[the learned potential PET-MAD, at its own relaxed structure and not DFT's] HgCdPI (Pna21): mean atomic volume of the MLFF-optimized structure = 34.93 A^3/atom, MLIP formation energy (MLIP-relaxed structures) = -0.332 eV per atom, MLIP energy above competing phases (MLIP-relaxed structures) = 15 meV per atom
[the learned potential PET-MAD, at its own relaxed structure and not DFT's] AlS (P63/mmc): mean atomic volume of the MLFF-optimized structure = 16.31 A^3/atom, MLIP formation energy (MLIP-relaxed structures) = -0.572 eV per atom, MLIP energy above competing phases (MLIP-relaxed structures) = 466 meV per atom